{"formula": "CoPd3Zr2Si4", "sg": "#21", "xc": "MS-B86bl", "average volume per atom [Å³/atom]": 15}
{"formula": "Cs3RbAu2Sb2", "sg": "#6", "case": "P atom occupying a Sb lattice site (site 2 of 2), substituted fraction x = 1/8", "xc": "PBEsol", "cell length a [Å]": 6.508, "b-axis length [Å]": 7.075, "cell length c [Å]": 7.244, "average distance from the impurity site to the 2 nearest atoms [Å]": 2.365, "relative change in mean atomic volume [%]": -1.361}
{"formula": "Zr3Ta2C5", "sg": "#12", "case": "(1 0 0) slab, slab thickness = 14.0 Å", "xc": "HSEsol", "E_vac − E_F [eV]": 4.7}
{"formula": "Pb5S2SeTe2", "sg": "C2/m", "case": "(010) surface, 4.4 Å film", "xc": "PBEsol", "ionization potential (IP) [eV]": 4.6}
{"formula": "Hf2Al2Si2C5", "sg": "#160", "case": "Cd atom occupying an Al lattice site (3-fold site), substituted fraction x = 1/8", "xc": "PBEsol", "mean density of states in a window of roughly ±0.4 eV centred on E_F [states/eV per atom]": 0.153}
{"formula": "ordered Ga0.5Al0.5N", "sg": "#29", "xc": "r2SCAN", "average volume per atom [Å³/atom]": 11}
{"formula": "Ni3Cu7", "sg": "#12", "case": "(0 1 0) slab, slab thickness = 5.3 Å", "xc": "PBEsol", "E_vac − E_F [eV]": 5.0}
{"formula": "Hf2CN", "sg": "#141", "case": "(1 0 1) slab, slab thickness = 8.1 Å", "xc": "r²SCAN+D3(BJ)-ATM", "surface formation energy [J m⁻²]": 2.6}
{"formula": "Y2LuScO6", "sg": "P21/c", "case": "(010) surface, 10.9 Å film", "xc": "PBEsol", "ionization potential (IP) [eV]": 5.5}
{"formula": "Hf8Al", "sg": "#139", "case": "(0 0 1) slab, slab thickness = 8.5 Å", "xc": "r2SCAN", "mean density of states in a window of roughly ±0.2 eV centred on E_F [states/eV per atom]": 1.041}
{"formula": "Hf3Zr6N", "sg": "#36", "xc": "PBEsol", "remark": "without LO-TO splitting", "highest-frequency Γ mode without LO–TO splitting [cm⁻¹]": 527}
{"formula": "SnGeIn4Se8", "sg": "#160", "case": "neutral vacancy on the Se sublattice (next to 4 In), 28-atom supercell, referenced to the pure elements", "xc": "HSE06", "remark": "doubtful: it includes the strain energy of another functional's geometry", "formation energy [eV]": 1.4}
{"formula": "Pt3Zn2", "sg": "#123", "case": "(1 1 0) slab, slab thickness = 7.9 Å", "xc": "LDA", "mean density of states in a window of roughly ±0.2 eV centred on E_F [states/eV per atom]": 0.549}
{"formula": "Hf2VTe6", "sg": "#12", "xc": "r²SCAN+D3(BJ)", "mean density of states in a window of roughly ±0.2 eV centred on E_F [states/eV per atom]": 0.353, "spin polarization near the Fermi level [%]": 46.44, "maximum site-projected spin moment [Bohr magnetons]": 1.927}
{"formula": "MgBe2S3", "sg": "#9", "case": "I atom occupying a S lattice site (next to 2 Be), substituted fraction x = 1/18", "xc": "HSE06", "calculated maximum gap around the Fermi energy [eV]": 3.873, "calculated occupied-unoccupied gap [eV]": 0.000}
{"formula": "V3CrMn", "sg": "Cmcm", "case": "(001) surface, 8.1 Å film", "xc": "LDA", "E_vac − E_F [eV]": 4.6}
{"formula": "Sc3ZnAl2", "sg": "#123", "case": "(1 1 0) slab, slab thickness = 9.3 Å", "xc": "LDA", "E_vac − E_F [eV]": 3.9}
{"formula": "NaNiO6I", "sg": "#149", "case": "neutral native I interstitial, cell size N_atoms = 27", "xc": "rVV10+U", "remark": "doubtful: the moment doesn't fit the electron count, so bands are partly filled on this k-mesh", "total spin moment per cell [Bohr magnetons]": 4.199, "maximum site-projected spin moment [Bohr magnetons]": 1.566}
{"formula": "InGaSSe", "sg": "#160", "xc": "rVV10", "enthalpy of formation [eV/atom]": -0.6}
{"formula": "Sr4SbBr5", "sg": "#12", "case": "neutral vacancy on the Br sublattice (site 3 of 3), cell size N_atoms = 30", "xc": "HSE06", "avg. 1NN radial relaxation around the defect (+ outward, − inward) [Å]": -0.039, "largest atomic shift in the host crystal [Å]": 0.076}
{"formula": "Hf4SSe3Te4", "sg": "#6", "case": "Lu atom occupying a Hf lattice site (site 3 of 4), substituted fraction x = 1/8", "xc": "rVV10", "mean density of states in a window of roughly ±0.4 eV centred on E_F [states/eV per atom]": 0.228}
{"formula": "Fe2CoNi4", "sg": "#160", "case": "(11-20) slab, slab thickness = 6.2 Å", "xc": "r2SCAN", "surface formation energy [J m⁻²]": 2.4}
{"formula": "FePd9Sn2", "sg": "P4/mmm", "case": "neutral H interstitial, 24-atom cell", "xc": "PBEsol", "mean density of states in a window of roughly ±0.4 eV centred on E_F [states/eV per atom]": 0.574, "spin polarization near the Fermi level [%]": -21.50, "total spin moment per cell [Bohr magnetons]": 9.223, "maximum site-projected spin moment [Bohr magnetons]": 3.411}
{"formula": "MgCd2Se3", "sg": "#12", "xc": "HSE06", "cell length a [Å]": 13.18, "b-axis length [Å]": 3.974, "cell length c [Å]": 11.24, "theoretical density [g/cm^3]": 6.062, "nearest-neighbor distance averaged over all atoms [Å]": 2.782, "β angle of the conventional unit cell [deg]": 115.2}